Simulation summary

HSE06+D3 run on defect chalcopyrite HgAl2Se4 finished: E_f = -0.8 eV per atom
r²SCAN run on CaNi4Cd2 (P4_2/mnm) finished: E_f = 0.0 eV per atom
r²SCAN run on Ir4SnB4 (P4_2/n) finished: E_f = -0.1 eV per atom
r2SCAN+rVV10 run on YAuSe2 (Pnma) finished: E_f = -1.3 eV per atom